Computed values

InTe2Tm in #166 by MACE-MPA-0 (machine-learned potential) => elastic modulus C44 20.21 GPa, Poisson's ratio νH in the Hill approximation 0.214, isotropic aggregate VP 2.810 km/s, polycrystalline transverse sound velocity 1.695 km/s, Debye temperature from elastic constants 172.3 K
Fr4HgP2 in R-3m by PBEsol => Debye temperature from elastic constants 96.19 K